{"formula": "CdI2-type SiS2 (0001)", "xc": "r2SCAN+D4", "surface energy σ [J/m2]": 0.13}
{"formula": "PbBiFeHfO6 (11-20)", "sg": "R3, rhombohedral", "xc": "r2SCAN+U", "surface energy σ [J/m2]": 0.90}
{"formula": "Sr5Ge2N6 (20-1)", "sg": "C2/c, monoclinic", "xc": "DFT (r2SCAN)", "surface energy σ [J/m2]": 0.96}
{"formula": "Cu6TaNbTe8 (100)", "sg": "F-43m, cubic", "xc": "DFT (r2SCAN)", "remark": "may be polar", "surface energy σ [J/m2]": 0.49}
{"formula": "SmAcBe2O5 (10-1)", "sg": "C2, monoclinic", "xc": "DFT (r2SCAN)", "surface energy σ [J/m2]": 1.16}
{"formula": "ordered Hf0.5Zr0.5Au3 (201)", "sg": "Pmm2, orthorhombic", "xc": "DFT (r2SCAN)", "surface energy σ [J/m2]": 1.23}
{"formula": "Ag2AuGe2Si3P6 (130)", "sg": "Cm, monoclinic", "xc": "DFT (r2SCAN)", "remark": "perhaps lowered by a distortion", "surface energy σ [J/m2]": 1.00}
{"formula": "MgAl3GeN5 (10-3)", "sg": "P21, monoclinic", "xc": "DFT (PBEsol)", "surface energy σ [J/m2]": 2.04}
{"formula": "HgMo3Se6", "sg": "C2/m", "case": "(001) surface", "xc": "r2SCAN+rVV10", "surface energy σ [J/m2]": 0.19}
{"formula": "Mn2Co4InSn (11-23)", "sg": "R-3m, rhombohedral", "xc": "DFT (r2SCAN)", "surface energy σ [J/m2]": 1.67}
{"formula": "HgZnTe2", "sg": "I-42d", "case": "(001) surface", "xc": "r2SCAN+rVV10", "surface energy σ [J/m2]": 0.39}
{"formula": "ordered Hf0.5Zr0.5N (100)", "sg": "I41/amd, tetragonal", "xc": "DFT (r2SCAN)", "surface energy σ [J/m2]": 1.60}
{"formula": "BaSrAuSb (100)", "sg": "P4/nmm, tetragonal", "xc": "DFT (r2SCAN)", "surface energy σ [J/m2]": 0.53}
{"formula": "HfSn3O8 (110)", "sg": "Cmmm, orthorhombic", "xc": "DFT (r2SCAN)", "surface energy σ [J/m2]": 1.48}
{"formula": "Hf2Co2SnTe (100)", "sg": "P-4m2, tetragonal", "case": "no spin", "xc": "r2SCAN+rVV10", "remark": "may be polar", "surface energy σ [J/m2]": 2.16}
{"formula": "KZnGaAs2 (100)", "sg": "Pnma, orthorhombic", "xc": "r2SCAN+rVV10", "surface energy σ [J/m2]": 0.54}